DFT results

- short-circuited Mo(110)/Pca2_1-ZrO2(001)/Mo(110) heterostructure, 8 cation planes thick, bcc Mo strained to fit the film, abrupt single-domain model, polarization counted from cubic fluorite, with 1/2 O removed and 1/2 N added for each outermost cation at its top interface, polarized away from the top interface: TASK on r2SCAN+rVV10 geometries (remark: not checked against measurements) shift of the top interface's electron barrier from the stoichiometric interface's -0.12 eV